According to r²SCAN, Y3MgPd2 [P4/mmm, no. 123] has an Y–Pd nearest-neighbor distance of 2.99 Å and an Y–Mg nearest-neighbor distance of 3.34 Å. According to r2SCAN+rVV10, C17H11Br2NO2 [P-1, no. 2] has a convex hull distance ΔE_hull of 289 meV atom⁻¹, an E_coh per atom of 5.22 eV atom⁻¹ and a calculated density of 1.97 g/cm3. At the r²SCAN level, Y4RhIr3 [P4/mmm, no. 123] shows a g(EF) of 0.30 per eV per atom. At the r²SCAN level, Ta3Al2C [P4_132, no. 213] shows an elastic stiffness C11 of 374 GPa, an elastic stiffness C12 of 142 GPa and an elastic stiffness C44 of 147 GPa. According to r2SCAN+U shifted to the HSE06 gap, NaFe(PO4)F [C2/c, no. 15] has an optical absorption edge at 1 μm⁻¹ (direct transitions only) of 3.80 eV, a calculated energy difference ΔE (absorption onset minus band gap) of 0.13 eV, an optical absorption edge at 10 μm⁻¹ (direct transitions only) of 4.04 eV, an α_dir(589 nm) of 0.00 per μm and a maximum theoretical PV efficiency for a 0.5-micrometer-thick absorber (direct absorption only) of 0.3 %. At the r2SCAN+U shifted to the HSE06 gap level, Sn2VF6 [C2/c, no. 15] shows a calculated energy difference ΔE (absorption onset minus band gap) of 0.12 eV, an optical absorption edge at 10 μm⁻¹ (direct transitions only) of 4.83 eV, an α_dir(589 nm) of 0.00 per μm and a maximum theoretical PV efficiency for a 0.5-micrometer-thick absorber (direct absorption only) of 8.0 %. At the r²SCAN level, PaCo3P [I4mm, no. 107] shows an interband ε2 at 3 eV of 21 and an interband ε2 at 5 eV of 7.2. According to r²SCAN, Ba2MnPd4As3 [P-4m2] has a Vzz(Ba) of -2.01 ×10²¹ V/m², a ηQ(Ba) of 0.14, a Ba quadrupolar coupling magnitude of 11.5 MHz, a position of the highest-frequency peak in the barium NQR spectrum of 5.75 MHz, a Vzz(Mn) of 4.08 ×10²¹ V/m² and a ηQ(Mn) of 0.00. At the r²SCAN level, Ca2Ir3O8 [R-3m, no. 166] shows a reflectance at 450 nm of 16 %, a reflectance at 550 nm of 11 %, a reflectance at 633 nm of 6 % and a reflectance at 650 nm of 5 %. According to r²SCAN, ScZr4N [C2/c, no. 15] has an elastic stiffness C11 of 169 GPa, an elastic stiffness C12 of 74.3 GPa, an elastic stiffness C13 of 48.7 GPa, an elastic stiffness C22 of 171 GPa, an elastic stiffness C23 of 93.7 GPa and an elastic stiffness C33 of 166 GPa. At the r2SCAN shifted to the HSE06 gap level, KDy(CO3)2 [C2/c, no. 15] shows a refractive index (589 nm, 25° from c) of 1.56, an index of refraction along b at a wavelength of 589 nm of 1.69 and a refractive index at 589 nm for light polarized at 45° to a of 1.69. At the r²SCAN level, AgTeO3 [P21/m] shows a mean atoms-in-molecules (AIM) charge on Ag of 0.70 e, a mean atoms-in-molecules (AIM) charge on Te of 2.90 e and a mean atoms-in-molecules (AIM) charge on O of -1.20 e.